First-principles data

Task: estimate the r²SCAN+rVV10 result for CsLiLaCl₅ [C2/c].
Answer: chlorine 3p band centre (filled states only, valence band top at zero) -0.80 eV

Q: What does r²SCAN+rVV10 give for Li₂AgBiI₆ [R3]?
A: The iodine 5p band centre (filled states only, valence band top at zero) is -1.77 eV.

Q: What does r²SCAN+U give for CsCeI₄ [C2/c]?
A: The iodine 5p band centre (filled states only, valence band top at zero) is -1.48 eV.

Task: estimate the r2SCAN meta-GGA result for GaCrS₃ [C2/c].
Answer: sulfur 3p band centre (filled states only, valence band top at zero) -3.05 eV